First-principles data

* amorphous In-Ga-Zn oxide (In:Ga:Zn = 2:1:3), O atom (neighbours Zn at 1.96 Å (which has 4 O), In at 2.06 Å (5 O), In at 2.20 Å (6 O), In at 2.23 Å (4 O); 2.74 Å from the defect) at an O vacancy (charge +1; the missing O was bonded to 2 In and 2 Zn; nearest metals Zn at 2.0 Å, In at 2.0 Å, In at 2.4 Å, Zn at 2.8 Å and In at 3.4 Å): HSE06 on r2SCAN geometries (remark: not checked against measurements; a learned potential made the glass; it may ionize in a larger cell; this form is never the stable one in HSE06) Fermi contact coupling A<sub>iso</sub> of ¹⁷O -59.2 MHz, principal ¹⁷O hyperfine coupling constant of smallest magnitude -48.1 MHz, intermediate-magnitude ¹⁷O A-tensor principal component -48.6 MHz, largest-magnitude principal value of the ¹⁷O hyperfine tensor -80.9 MHz
* gaseous Ni(MeCp)F, name: fluoro(methylcyclopentadienyl)nickel: binary-encounter-Bethe (BEB) theory on Hartree-Fock orbitals with an ωB97M-V threshold (remark: not checked against measurements; its ionization threshold is unsure; Hartree-Fock's electronic state may differ from DFT's) electron-impact total ionization cross section (TICS) at 10 eV 0.232 Å², electron-impact total ionization cross section (TICS) at 12 eV 0.837 Å², electron-impact total ionization cross section (TICS) at 15 eV 1.75 Å², electron-impact total ionization cross section (TICS) at 20 eV 4.55 Å², electron-impact total ionization cross section (TICS) at 30 eV 9.27 Å², electron-impact total ionization cross section (TICS) at 50 eV 13.8 Å²
* gas-phase reaction SnCl(NMe2)3 → SnCl(NMe2)2 + NMe2: ωB97M-V//PBE0-D3(BJ) (remark: not checked against measurements; unsure, as CCSD(T) disagrees) BDE at 298 K 236.3 kJ/mol, ΔG<sub>rxn</sub> at 298 K and 1 bar 174 kJ/mol, ΔG<sub>rxn</sub> at 500 K and 1 bar 129 kJ/mol, ΔG<sub>rxn</sub> at 700 K and 1 bar 86 kJ/mol
* zinc-blende AlAs (space group F-43m), interstitial Ni, with the pure elements as reservoirs: r2SCAN with HSE06 band edges (remark: a lower state may be missing; not checked against measurements) ΔH<sub>f</sub> (E<sub>F</sub> = E<sub>VBM</sub> + E<sub>g</sub>/2) 1.32 eV, defect charge state q (E<sub>F</sub> at midgap) 0.00 e
* Ge–Sn bond cleavage in GeH<sub>2</sub>(OH)-SnH<sub>3</sub> (a cluster model of GeSn) by HF<sub>2</sub>⁻ in aqueous solution, 3 further explicit waters, etchant at 1 mol/L, direct path with no adduct: PBE0-D3(BJ)/SMD//B3LYP-D4 (remark: this method missed its lab check; the change with temperature is unreliable) log10 of the Eyring rate constant per bond (s⁻¹) at 80 °C and 1 M etchant -4.7
* loss of one I from SiIOC(CH<sub>3</sub>)(CHC(CH<sub>3</sub>)(O))* to form SiOC(CH<sub>3</sub>)(CHC(CH<sub>3</sub>)(O))* and I* on mixed Co/Si-terminated CoSi(100): harmonic transition-state theory on r2SCAN+rVV10//rev-vdW-DF2 (remark: the same calculation in rev-vdW-DF2 missed its lab check on barriers; the slab's lower magnetic state isn't used) log10 of the backward rate constant in site⁻¹ s⁻¹ at 300 °C and unit coverages 8.6
* amorphous HfO<sub>2</sub> with an unpassivated surface, reaction Hf(HCOO)2* + HCOOH(g) → Hf(HCOO)3* + H* (on O) at a top Hf atom (originally bonded to 5 O), 1.19 nm² cell: rev-vdW-DF2//r2SCAN+rVV10 (remark: not checked against measurements; a state may be metastable; one patch of a glass that a learned potential made) energy of reaction for ligand uptake -0.80 eV
* SiO<sub>2</sub> on Si<sub>0.75</sub>Ge<sub>0.25</sub>(001) pseudomorphic to Si, Si dangling bond (backed by two Si and one Ge, a model of the Pb1 centre) near the interface, 1.0 Å into the Si0.75Ge0.25 from interface 1, total charge 0, reaction: Si• + HF → Si-F + H: RPBE (remark: one path at one site in one model; a route with other bond changes is lower; an end point may not be fully relaxed; more than one step, with one saddle converged; the path dips below its start; not checked against measurements) forward reaction barrier 1.71 eV
* amorphous Ga-Zn mixed oxide with a molar Ga-to-Zn ratio of 5:1, Ga atom (bonded to 5 O at 1.87 to 1.97 Å), defect-free, quenched sample 1: r2SCAN (remark: such values missed their lab check; a learned potential made the glass) ⁷¹Ga QCC (C_Q) -6.9 MHz, quadrupolar asymmetry 0.45
* pair of neutral He and Ca atoms in vacuum, lowest electronic state found: scalar-relativistic r2SCAN HOMO energy at 0.25 Å -2.51 eV, HOMO energy at 0.3 Å -2.64 eV, HOMO energy at 0.35 Å -2.74 eV, HOMO energy at 0.4 Å -2.77 eV, HOMO energy at 0.45 Å -2.72 eV, HOMO energy at 0.5 Å -2.59 eV
* bare Ge(001)-2×1 surface, reaction SnH4(g) → SnH3* + H* (dissociative adsorption) at neighbouring atoms of two dimers in one row (bare Ge and bare Ge), 2.56 nm² cell: RPBE//r2SCAN+rVV10 (remark: not checked against measurements) adsorption energy before reaction (negative if bound) -0.03 eV, reaction energy relative to the separated reactants -0.97 eV
* Nb (niobium) (space group Im-3m), N in an interstitial position, most stable site, N next to 6 Nb, N taken from N2 gas: PBEsol on rescaled r2SCAN geometries (remark: the same calculation in r2SCAN missed its lab check on heats of solution) solution energy without ZPE correction -2.76 eV, impurity solution energy after r2SCAN zero-point correction -2.74 eV
* gas-phase reaction Hf(NEtMe)(OMe)3 → Hf(OMe)3 + NEtMe: PBE0-D3(BJ) (remark: not checked against measurements) BDE at 298 K 357.6 kJ/mol, reaction entropy ΔS<sub>r</sub> (298 K, 1 bar) 214 J/(mol K)
* transition structure for formation of MoOCl<sub>2</sub>I and SiH<sub>2</sub>ClI via gas-phase ligand exchange of MoOCl<sub>3</sub> with SiH<sub>2</sub>I<sub>2</sub>, doublet path: ωB97X-D3(BJ) length of the breaking Mo–Cl bond 2.45 angstrom, Mo-Cl Mayer bond order (breaking bond) 0.61, length of the breaking Si–I bond 2.74 angstrom, Si-I Mayer bond order (breaking bond) 0.61, r_Mo–I (forming bond) 2.68 angstrom, Mo–I Mayer bond order (forming bond) 0.82
* Cl-terminated Si(001)-(2×1), neutral Bi atom on Si's site, 2.36 nm² cell: rev-vdW-DF2//r2SCAN+rVV10 (remark: r2SCAN+rVV10 missed its lab check) energy change on moving the atom from the ninth layer to the top layer -0.27 eV, second-layer (first subsurface layer) segregation energy, referenced to the ninth layer, negative if favourable -0.26 eV, segregation energy to the 3rd atomic layer from the 9th, between the dimer rows (negative = energetically favored) -0.15 eV, segregation energy from the ninth to the third atomic layer (under a dimer row), negative if favourable 0.01 eV, E<sub>seg</sub>(9→4), inter-row site, negative = favourable -0.19 eV, E<sub>seg</sub>, 9th → 4th layer, under a dimer row (negative if favorable) 0.11 eV
* amorphous Si3N4 with 4.3 NH2 and 4.3 NH per nm², reaction N-H* + Ru(tmm)(CO)3 → N-Ru(CO)3(tmm·H)* (Ru(tmm)(CO)3 = tricarbonyl(trimethylenemethane)ruthenium) at a full inhibitor layer of HCOOH (bound by HCOOH + NH2* → CHO2* + NH3; 4.3 per nm²), 1.16 nm² cell, gas at 10 Pa: transition-state theory on HSE06-D3(BJ)//r2SCAN+rVV10 (remark: not checked against measurements; from a constrained structure, not a true saddle; its edge-sharing tetrahedra may be unusually reactive; one patch of a glass that a learned potential made; the product can fall back, so it assumes a further step that takes 1 s; the slab has a lower form; the true top may be higher; with estimated vibrations) log10 of the net rate per site in s⁻¹ at 150 °C, ignoring competing reactions -12.0, log10 of the net rate per site in s⁻¹ at 250 °C, ignoring competing reactions -12.2, log10 of the net rate per site in s⁻¹ at 350 °C, ignoring competing reactions -12.4
* Al4 adsorbed on single-layer 1T-PtSe<sub>2</sub>, lowest heaped or upright form: r2SCAN+rVV10 closest Al···Al contact within the cluster 2.67 angstrom, d<sub>min</sub>(Se_surf) 2.50 angstrom, Σq_Bader over the cluster atoms 3.77 e, total Hirshfeld spin moment of the cluster 0.0 μB, adhesion energy from a single-point free-cluster reference at the supported geometry (positive if bound) 4.10 eV
* amorphous InGaZnO<sub>4</sub> (a-InGaZnO<sub>4</sub>), Ga atom (bonded to 4 O; 3.03 Å from the defect) at interstitial H (charge -1; as H on metal; nearest metals In at 1.8 Å, In at 2.0 Å, Ga at 3.0 Å, Ga at 3.0 Å and In at 3.1 Å): r2SCAN (remark: not checked against measurements; a learned potential made the glass; usually not the lowest form at this charge; includes a lasting rearrangement of the glass; without the cell's charged background, about 0.2 eV higher per unit of positive charge; with the core hole its sign may differ) Ga 1s binding energy shift without final-state effects, relative to the Ga average in the defect-free film -0.37 eV, initial-state gallium 1s core-electron binding energy minus that of the same atom without the defect -0.19 eV
* amorphous In-Ga oxide (In:Ga = 3:1), O atom (bonded to 3 In; to 4 In without the defect; 2.96 Å from the defect) at interstitial H (charge -1; as H on metal; nearest metals In at 1.8 Å, In at 2.0 Å, Ga at 2.4 Å, In at 2.9 Å and In at 3.5 Å): LAK on r2SCAN geometries (remark: such values missed their lab check; a learned potential made the glass; usually not the lowest form at this charge; includes a lasting rearrangement of the glass; the sign means little, as η is near 1) ¹⁷O quadrupole coupling C_Q (eQV_zz/h) -2.22 MHz
* substitutional defect Cr_Mo in an unsupported 2H-MoSe<sub>2</sub> sheet one monolayer thick: dielectric-dependent range-separated hybrid r2SCAN (remark: the defect holds the carrier little better than the perfect sheet does; such values missed their lab check) (−/2−) defect level above the top of the valence band 2.67 eV, (−/2−) defect level below the bottom of the conduction band -0.23 eV, (-1/-2) charge transition level relative to the vacuum level -3.32 eV
* 3C-silicon carbide, K atom occupying a Si lattice site, charge +1, 2 unpaired electrons, no free-carrier scattering: HSE06 (partly with r2SCAN force constants) + T-matrix and Boltzmann transport (remark: the same calculation in r2SCAN missed its lab check on dopants that give free carriers; the defect's scattering is probably a little low; leaves out scattering by the defect's spin or reorientation; may not be converged in the phonon mesh; rough, as it's largely extrapolated to long waves) lattice thermal conductivity at 300 K for a defect concentration of 1 × 10²¹ cm⁻³ 71.8 W/m-K
* cubic rocksalt (B1) GaN with zinc and silicon substituting 16.7% and 16.7% of the cations, respectively, stress-free, one quasi-random Ga32Zn8Si8N48 cell: PBEsol (remark: the same calculation in r2SCAN+rVV10 missed its lab check) energy relative to the wurtzite phase 766.2 meV per formula unit
* wurtzite AlN with Lu on 16.7% of the cation sites, (0001) film at +3% biaxial strain, one quasi-random Al40Lu8N48 cell: LDA (remark: the same calculation in r2SCAN+rVV10 missed its lab check) ε∞ (E ⊥ c) 5.02, high-frequency dielectric constant parallel to the c axis 5.25
* bare W(110), reaction C2H5O* → C2H4O + H* at a full inhibitor layer of ethanol (bound by EtOH → C2H5O* + ½ H2; 6.7 per nm²), 1.48 nm² cell: transition-state theory on optB88-vdW//r2SCAN+rVV10 (remark: r2SCAN+rVV10 missed its lab check on layers' densities and losses; the loss may only thin the layer; with estimated vibrations) log10 of the net rate per site in s⁻¹ at 150 °C, ignoring competing reactions 1.4, log10 of the net rate per site in s⁻¹ at 250 °C, ignoring competing reactions 4.3, log10 of the net rate per site in s⁻¹ at 350 °C, ignoring competing reactions 6.2, log10 of the net rate per site in s⁻¹ at 450 °C, ignoring competing reactions 7.5